Computed values

Calculations on monoclinic HgGaAlTe2Se2 (C2) with r2SCAN+rVV10 yield an electric field gradient Vzz at Hg of -11.4 ×10²¹ V/m², an EFG asymmetry parameter η at the Hg site of 0.06, an abs(CQ) for Hg of 107 MHz and a highest-frequency Hg NQR line of 53.4 MHz.

Calculations on monoclinic K3NaV2Cl9 (C2/m) with r2SCAN+U+rVV10 shifted to the HSE06 gap yield an index of refraction at 589 nm along a principal axis tilted 41° from a of 1.55, a refractive index at 41° from [001] at a wavelength of 589 nm of 1.81 and a n (E ∥ b, λ = 589 nm) of 1.82.

Calculations on substitutional manganese on the silicon site (Mn_{Si}) in triclinic BaSi7P10 (P1) (1a position (0.41, 0.3, 0.74), optimal growth conditions for forming this defect) with r2SCAN with HSE06 band edges (remark: further charges may be stable) yield a formation energy (EF = Eg/2) of 1.33 eV.

With DFT-r2SCAN, we obtain for Na2SrIrO4 (I-4m2) an abs(CQ) for Ir of 1111 MHz, a highest-frequency Ir NQR line of 556 MHz and an EFG asymmetry parameter η at the O site of 0.13.

Calculations on monoclinic K4Fe2O5 (P2_1/c) with r2SCAN + spin-orbit coupling yield a m_orb(Fe) for M ∥ [−0.78 0 1] of 0.017 μB and a μ_orb of Fe (spins ∥ b) of 0.017 μB.

Calculations on BaTiRuO6 (P312) with r2SCAN shifted to the HSE06 gap yield a n at 589 nm of 1.58.

With GW (G0W0 from r2SCAN), we obtain for Ag4HgGe2S7 (Cc) a calculated direct band gap of 1.85 eV, a calculated Eg^SOC of 1.82 eV and a calculated Eg^dir (with SOC) of 1.83 eV.

Calculations on tetragonal CaMnRhGe2 (I-4m2) with r2SCAN + spin-orbit coupling yield a magnetic anisotropy constant K of 0.22 MJ/m³ and a magneto-crystalline anisotropy energy E_MCA of 0.12 meV per magnetic atom.

With r2SCAN with HSE06 band edges, we obtain for a missing magnesium atom (V_{Mg}) in monoclinic Li4Ca2MgSi2N6 (C2/m) (under the most favorable growth conditions for the defect) an E_f(q = +2, EF = E_VBM) of 3.90 eV.

Calculations on tetragonal Cu3PS4 (copper thiophosphate) (I-42m) with GW (G0W0 from r2SCAN) yield a calculated band gap of 2.03 eV.

Calculations on interstitial Ge in pyrochlore Y2Ge2O7 (Fd-3m) (in the growth that favours it most) with r2SCAN with HSE06 band edges (remark: further charges may be stable) yield a formation energy (EF = Eg/2) of 3.59 eV.

Calculations on tetragonal CoPd6Ag (P4/mmm) with r2SCAN + spin-orbit coupling yield a magnetic anisotropy constant K of 0.21 MJ/m³ and a magneto-crystalline anisotropy energy E_MCA of 0.16 meV per magnetic atom.

Calculations on the Mössbauer signal from 197Au nuclei in monoclinic Sr2Au2Ga3 (C2/m) with DFT-r2SCAN yield a quadrupolar splitting for Au of 2.87 mm/s, an electric field gradient Vzz at Au of 23.4 ×10²¹ V/m² and an EFG asymmetry parameter η at the Au site of 1.

With r2SCAN+rVV10 with HSE06 band edges, we obtain for substitutional gadolinium on the mercury site (Gd_{Hg}) in orthorhombic Hg2BeTe3 (Cmc2_1) (under the most favorable growth conditions for the defect) a formation energy (EF = Eg/2) of 1.44 eV.

With r2SCAN with HSE06 band edges, we obtain for interstitial oxygen (O_{i}) in monoclinic Li4SeO5 (C2/c) (under the most favorable growth conditions for the defect) (remark: further charges may be stable) an E_f(q = +2, EF = E_VBM) of 0.85 eV and an E_f(q = +1, EF = E_VBM) of 1.22 eV.

With DFT-r2SCAN, we obtain for rhombohedral BaBiO3 (barium bismuthate) (R-3) an electric field gradient Vzz at Bi of 6.87 ×10²¹ V/m².